DFT results

Crystal	Symmetry	Theory	Result
LiCuS	F-43m	HSEsol	computed minimum direct band gap 2.27 eV; density 4.08 g cm⁻³; formation energy with respect to competing phases -16 meV atom⁻¹
CsNbMo2S6	P-62m	r2SCAN+rVV10	incompressibility 47 GPa
Sc5As3P	P4/nmm	DFT-r2SCAN	density 4.43 g cm⁻³; formation energy with respect to competing phases 37 meV atom⁻¹; crystal binding energy relative to isolated atoms 5.01 eV per atom; DOS at EF 0.27 per eV per atom
V2ClF5	Imm2	DFT-r2SCAN	heat of formation -2.96 eV per atom
Ta3NbB4S2	P3m1	r2SCAN+rVV10	density 9.51 g cm⁻³; crystal binding energy relative to isolated atoms 7.23 eV per atom; DOS at EF 0.22 per eV per atom
Ba2LaNbO6	I4/m	DFT-HSE06	heat of formation -3.11 eV per atom
HfSe2S	Pnma	r2SCAN+rVV10	net magnetic moment μ 0.00 Bohr magnetons per atom
NaSrRu2O6	I4/mmm	DFT-r2SCAN	density 5.87 g cm⁻³; formation energy with respect to competing phases 12 meV atom⁻¹; crystal binding energy relative to isolated atoms 4.97 eV per atom; DOS at EF 0.15 per eV per atom